Calculated properties

* Ti3MoN4 (titanium molybdenum nitride) (Pm-3m), (310) surface, top layer Ti2N2, then TiMoN2: r2SCAN meta-GGA work function 2.92 eV
* TaP (I41md), (001) surface, ending in P over Ta: r2SCAN meta-GGA work function 5.62 eV
* Ti3Ga2Al (Cmmm), (001) surface, ending in 3 Ti over Ga2Al: r2SCAN meta-GGA work function 4.60 eV
* TlBi2 (P6/mmm), (10-10) surface, ending in Bi over Bi: r2SCAN+rVV10 work function 4.26 eV
* intermetallic TcAl6 (Cmcm), (111) surface, top layer Al, then Al and 2 Al: r2SCAN meta-GGA work function 4.35 eV
* intermetallic Y2PtSn (P2_1/m), (10-1) surface, top layer Sn, then Y: r2SCAN meta-GGA work function 3.96 eV
* TbCo2Si2 (terbium cobalt silicide) (I4/mmm), (001) surface, top layer Tb, then Si: r2SCAN meta-GGA work function 2.88 eV
* SrRu3O9 (strontium ruthenium oxide) (P2_1/m), (010) surface, top layer SrO3, then 3 O: r2SCAN meta-GGA work function 4.65 eV
* kesterite SnZnCu2Se4 (I-4), (001) surface, top layer half a layer of Se, then CuSn: r2SCAN meta-GGA work function 5.77 eV
* PrSn2 (Cmmm), (110) surface, ending in Sn over Sn and Pr: r2SCAN meta-GGA work function 4.22 eV
* TbPd2Si2 (terbium palladium silicide) (I4/mmm), (103) surface, top layer Pd, then Si: r2SCAN meta-GGA work function 4.13 eV
* Nb6InSb (Pm-3), (211) surface, ending in 2 Nb over Nb2InSb: r2SCAN meta-GGA work function 3.94 eV
* Mn3FeSi4 (R3), (10-11) surface, ending in Mn over Si: r2SCAN meta-GGA work function 4.39 eV
* Sc3MgIn4 (I4/mmm), (101) surface, ending in In over Sc, In, Sc, In and Sc: r2SCAN meta-GGA work function 4.16 eV
* intermetallic Y3Ir2PdSn3 (P-62m), (11-21) surface, top layer 2 Ir, then 2 Y: r2SCAN meta-GGA work function 3.83 eV
* CaNiIn5 (P4/mmm), (112) surface, ending in 2 In over CaNiIn: r2SCAN meta-GGA work function 3.85 eV
* ScMn6Ge6 (scandium manganese germanide) (P6/mmm), (10-10) surface, top layer ScMn2Ge2, then 2 Ge: r2SCAN meta-GGA work function 4.23 eV
* intermetallic Y2RuZn (P4/mmm), (102) surface, top layer Y, then RuZn: r2SCAN meta-GGA work function 3.25 eV
* NiAuF (nickel gold fluoride) (Cmc2_1), (010) surface, top layer half a layer of Ni, then Au: r2SCAN meta-GGA work function 4.36 eV
* LiCaSi2 (lithium calcium silicide) (Pnma), (100) surface, top layer half a layer of Li, then Ca: r2SCAN meta-GGA work function 2.50 eV
* intermetallic LaMgPt (P-62m), (11-20) surface, top layer Mg, then 2 La: r2SCAN meta-GGA work function 2.77 eV
* intermetallic BaAg2GaSn (Imm2), (011) surface, top layer half a layer of Ba, then Sn: r2SCAN meta-GGA work function 2.76 eV
* intermetallic ScPdGa (Pnma), (100) surface, top layer half a layer of Sc, then Sc: r2SCAN meta-GGA work function 2.74 eV
* Cr3Co (Pm-3n), (110) surface, ending in Cr over Cr and Co: r2SCAN meta-GGA work function 4.21 eV